Ru6AlSi (P4/mmm) by r2SCAN-L -> density of states within about 0.2 eV of the Fermi level 1.673 states/eV per atom
orthorhombic RuLaSi2 (Cmcm) by SCAN -> computed band gap 0.00 eV
cubic Pd5Ba (F-43m) by PET-OMat-S (machine-learned potential) -> volume 19.5 Å³ per atom
KBiSeTe (R3m) by PET-MAD-S 1.6 (machine-learned potential) -> shear modulus (Hill average) 16.36 GPa, Young's modulus (Hill average) 41.29 GPa, elastic constant C11 53.92 GPa, elastic constant C12 15.75 GPa, elastic constant C13 19.53 GPa, elastic constant C33 42.92 GPa
monoclinic ordered Ge1.25Si1.75C (Pm) by PET-OMAD-S (machine-learned potential) -> volume 15.4 Å³ per atom
monoclinic Ni5Pt3Ge3Si5 (Cm) by r²SCAN -> formation energy -0.47 eV per atom
rhombohedral NpB2Ge (R-3m) by PBEsol -> volume 15.3 Å³ per atom
rhombohedral CuCo3Mo3 (R3m) by N12 -> net magnetic moment 0.26 μB per atom